amorphous InGaZnO4, O atom (bonded to 1 In and 2 Zn; to 1 In and 3 Zn without the defect; 1.88 Å from the defect) at interstitial H (charge +1; as a hydroxyl; nearest metals Zn at 2.4 Å, Zn at 2.5 Å, Zn at 2.6 Å, In at 2.7 Å and Zn at 2.9 Å) / r2SCAN (remark: such values missed their lab check; a learned potential made the glass; includes a lasting rearrangement of the glass) / quadrupole coupling C_Q of ¹⁷O 2.87 MHz / field-gradient asymmetry η 0.32
disilicon dinitride oxide (Si<sub>2</sub>N<sub>2</sub>O) (Cmc2<sub>1</sub>), vacancy on the O sublattice, charge -2, atom: Si with 3 N at 1.77 to 2.10 Å and 2 Si at 2.37 to 2.41 Å, 1.2 Å from the defect / HSE06 ΔSCF on r2SCAN geometries (remark: such values missed their lab check; the frozen core may make Si's shifts 10 to 20% too large) / core-level Si 2p binding-energy shift (relative to the perfect crystal) -3.29 eV
solid Rh(cod)(C5H6B) (C5H6B has SMILES B1C=CC=C[CH-]1), molecular crystal, space group P21/c, 4 formula units per primitive cell, an ordered model of a disordered crystal / rev-vdW-DF2 (remark: the crystal's bond lengths may be wrong, to judge by measurements) / mean Rh-B bond length 2.369 Å / mean Rh-C bond length 2.232 Å / shortest intermolecular H-H contact 2.02 Å / shortest intermolecular C-H contact 2.75 Å / shortest intermolecular B-H contact 3.04 Å
gaseous Mo(CO)4(NH3), name: amminetetracarbonylmolybdenum / ωB97X-D3(BJ) / largest C-Mo-N angle 168 degrees
BN (F-43m), interstitial Na / HSE06 (remark: the carriers may be the host's own; a lower state may be missing; the host's gap may be too narrow; this method missed its lab check) / transition level above valence band (+1/0) 4.76 eV / transition level below conduction band (+1/0) 1.03 eV
the reaction Ir(CH2CHCH2)3* → Ir(CH2CHCH2)2* + CH2CHCH2* on Al/Ir-terminated IrAl(110) / harmonic transition-state theory on r2SCAN+rVV10//rev-vdW-DF2 (remark: the same calculation in rev-vdW-DF2 missed its lab check on barriers; a bond is so stretched that an adsorbate may be little more than its pieces; only an estimate, as no saddle converged) / log10 of the backward rate constant in s⁻¹ (300 °C, per site at unit coverages) -19.6
Me-amd ligand loss from AlH(Me-amd)* to give AlH* and Me-amd* on Al<sub>3</sub>Sc(111) with Al/Sc termination, Me-amd: N,N'-dimethylacetamidinate / RPBE//rev-vdW-DF2 (remark: this method puts whole depositions too far uphill) / reaction energy (each species adsorbed separately) 1.00 eV
clean Si(100)-p(2×2) surface with asymmetric dimers, C atom (in C2H5; bonded to 3 H and C) of reacted AlEt3 (split into C4H10Al (on Si) and C2H5 (on Si)), surface coverage 0.85 nm⁻² / r2SCAN+rVV10 (remark: other products may be lower) / bond length C-H 1.09 Å / bond length C-C 1.53 Å / height above the adsorbate-free surface's top heavy atom 1.4 Å